First-principles data

We ran r2SCAN on Pt_Hf substitutional defect in amorphous Hf₄₁Si₁₁N₄₈ (mean over sites) (remark: not checked against measurements; a learned potential made the glass; some hops differ from the host atom's; some hops don't start from their lowest state; sites were chosen for an easy hop of the host's atom) and found that its impurity–vacancy binding energy with a neighboring V_Hf (positive values mean attraction) is -0.84 eV.